Calculated properties

hydroxylated rutile-phase SnO$_{2}$(110) with 4.7 on-top OH and 4.7 bridging OH per square nanometre, O atom (in C2H5O; bonded to C, and to Sn of the surface; accepting 2 H bonds from O) of the adsorbed product of the step OH* + EtOH → OEt* + H2O, coverage 0.78 per nm² | r²SCAN ΔSCF on r²SCAN+rVV10 geometries (remark: not checked against measurements; the product may have lower forms) | O 1s CLS vs. O bonded to H and C in gas-phase ethanol -2.56 eV | initial-state part of the O 1s shift (relative to O bonded to H and C in gaseous EtOH) 0.16 eV | final-state (screening) part of the O 1s shift (relative to O bonded to H and C in gaseous EtOH) -2.72 eV
α-cristobalite SiO2(101) with 4.9 single silanols per nm², O atom (in C3H8O2V; bonded to V) of the adsorbed product of the step O-VO(OiPr)2* → O-VHO(OiPr)* + Me2C=O (earlier: VO(OiPr)3 binds at O-H and loses OiPr as iPrOH), coverage 0.61 per nm² | r²SCAN on r²SCAN+rVV10 geometries (remark: the product may have lower forms) | ground-state partial charge on O from Bader analysis -0.74 e | Q$_{Bader}$ of O (final state, incl. core-hole charge) -0.46 e | increase in the adsorbate's Bader electron population with the core hole (an overestimate of the charge transfer) 0.26
solution equilibrium [Bi(C$_{2}$H$_{8}$NO)(OH)(H$_{2}$O)$_{5}$]^3+ + C$_{2}$H$_{7}$NO <=> [Bi(C$_{2}$H$_{6}$NO)(C$_{2}$H$_{8}$NO)(H$_{2}$O)$_{4}$]^3+ + 2 H$_{2}$O with water as the solvent, ligand, in any protonation state: ethanolamine | ωB97M-V/SMD//B3LYP-D4 with 12 explicit outer waters (remark: this method missed its lab check; the method's mean absolute error on like measurements is 2.5 log units) | decadic logarithm of the complexation constant at 25 °C 6.1 | standard Gibbs free energy of reaction at 25 °C -35.0 kJ/mol
gaseous Cu(cod)Cl, cod: 1,5-cyclooctadiene | ωB97X-D3(BJ) | permanent electric dipole moment (μ) 7.66 D